Q: What does harmonic transition-state theory on optB88-vdW//rev-vdW-DF2 give for the step in which adsorbed CH3C(CH)O and adsorbed O react to give adsorbed CH3C(C)O and adsorbed OH on Mo(321) (remark: the same calculation in rev-vdW-DF2 missed its lab check on barriers)?
A: The log10 of the forward rate constant in s⁻¹ (200 °C, per site at unit coverages) is -0.1, the log10 of the forward rate constant in s⁻¹ (300 °C, per site at unit coverages) is 2.1, the log10 of the forward rate constant in s⁻¹ (400 °C, per site at unit coverages) is 3.7 and the log10 of the backward rate constant in s⁻¹ (300 °C, per site at unit coverages) is 2.9.

Q: What does hybrid DFT (HSE06) give for Be on Hf's site in HfO2 (space group Pca21) (remark: this charge state isn't settled)?
A: The distance from the Be atom to its nearest neighbour, O (charge -2) is 1.55 Å and the displacement of the Be atom from the lattice site (charge -2) is 1.04 Å.

Task: estimate the HSE06 on r2SCAN geometries result for an O atom (neighbours Zn at 1.97 Å (which has 4 O), In at 2.07 Å (5 O), In at 2.09 Å (5 O); 2.4 Å from the defect) at an O vacancy (charge +1; the missing O was bonded to 2 In, 1 Ga and 1 Zn; nearest metals Ga at 1.5 Å, Zn at 2.0 Å, In at 2.1 Å, In at 2.6 Å and Zn at 3.3 Å) in amorphous InGaZnO4 (cooled at 3 K/ps) (remark: a learned potential made the glass; this form is never the stable one in HSE06).
Answer: net s spin on the atom (in its PAW sphere) 0.004 electrons and net p spin on the atom (in its PAW sphere) 0.029 electrons

Task: estimate the r2SCAN+rVV10 result for the reaction O-H* + Mo(C6H6)2 → O-Mo(C6H6)(C6H6·H)* at a full inhibitor layer of bis(dimethylamino)dimethylsilane (bound by SiMe2(NMe2)2 + H* → SiC4H12N* + C2H7N; 2.1 per nm²) on a-SiO2 with an OH site density of 4.1 sites/nm² (slab cell with a surface area of 1.45 nm²) (remark: not checked against measurements; one patch of a glass that a learned potential made; the slab has a lower form).
Answer: activation barrier (from the adsorbed state) 2.41 eV